Q: What does DFT-LDA give for In<sub>2</sub>GaAlN<sub>4</sub> (P3m1) (+1% biaxial strain in the (0001) plane)?
A: The computed smallest valence-to-conduction band gap at the same k-point is 0.542 eV.

Task: estimate the PBE0@PBE result for cubic perovskite yttrium monoaluminate.
Answer: computed smallest valence-to-conduction band gap at the same k-point 6.053 eV

Task: estimate the DFT-LDA result for B3 aluminum monophosphide (on the lattice of GaP).
Answer: computed smallest valence-to-conduction band gap at the same k-point 3.175 eV
When unstrained AlP (F-43m) is measured, the smallest direct gap is 3.6 eV (298 K, at zone centre).

Task: estimate the HSE06 hybrid DFT result for Au<sub>2</sub>BiScO<sub>4</sub> (P-3m1) (+1.5% biaxial strain in the (0001) plane, other dimensions held).
Answer: computed smallest valence-to-conduction band gap at the same k-point 3.008 eV

Task: estimate the HSE06@PBE result for MoSSe (P3m1).
Answer: computed smallest valence-to-conduction band gap at the same k-point 1.713 eV

Q: What does PBE+D3(BJ) give for ordered GaSe<sub>0.5</sub>S<sub>0.5</sub> (P3m1) (+2% uniaxial strain along [1-100])?
A: The computed smallest valence-to-conduction band gap at the same k-point is 0.816 eV.

Task: estimate the DFT (PBEsol) result for Al2PAs (P3m1).
Answer: computed smallest valence-to-conduction band gap at the same k-point 1.852 eV

Task: estimate the GLLB-SC result for MgZn<sub>5</sub>O<sub>6</sub> (P3m1) (+1.6% biaxial strain in the (10-10) plane).
Answer: computed smallest valence-to-conduction band gap at the same k-point 2.517 eV

Task: estimate the HSE06@PBE result for Ca<sub>2</sub>OF<sub>2</sub> (Cmmm).
Answer: computed smallest valence-to-conduction band gap at the same k-point 5.147 eV

Q: What does RPBE give for a two-dimensional (2D) nanosheet of bismuth(III) oxychloride?
A: The computed smallest valence-to-conduction band gap at the same k-point is 3.332 eV.

Task: estimate the HSE06 hybrid DFT result for Li<sub>2</sub>TaNbO<sub>6</sub> (R3) (+2.4% biaxial strain in the (0001) plane).
Answer: computed smallest valence-to-conduction band gap at the same k-point 4.963 eV

Task: estimate the HSE06@PBE result for ordered In<sub>0.5</sub>Al<sub>0.5</sub>N (P3m1) (+4.5% biaxial strain in the (0001) plane).
Answer: computed smallest valence-to-conduction band gap at the same k-point 1.786 eV
Experimentally, In0.5Al0.5N (alloy, wurtzite, P63mc) has an optical gap of 2.56 eV (film, sputtered on sapphire, degenerate n-type 10^20-10^21 cm-3, Burstein-Moss shifted).